Computed values

unsupported puckered SnSe monolayer with two adjacent Se atoms removed from the same plane; rev-vdW-DF2 (remark: not checked against measurements); association energy for neutral defects (positive = bound): 0.10 eV
RuAl (ruthenium aluminide) [Pm-3m], Al_Ru-V_Ru pair; r2SCAN (remark: not checked against measurements; uses lower magnetic states in which it wasn't relaxed); association energy for Ru vacancy and Al on Ru's site (positive = bound): 0.20 eV
N on Se's site beside a vacancy of Se in the same plane in free-standing monolayer 2H-MoSe2; HSE06 (remark: not checked against measurements); association energy for neutral defects (positive = bound): 0.11 eV
Re on Mo's site beside O on S's site in free-standing monolayer 2H-MoS2; rev-vdW-DF2 (remark: not checked against measurements); association energy for neutral defects (positive = bound): -0.12 eV